[LDA] Cr2CO (R-3m) (remark: not the ground state): magnetization M = 0.35 Bohr magnetons per atom
[LDA] ZrNbSiGe (Pmm2), at 6 GPa: calculated electronic band gap = 0.00 eV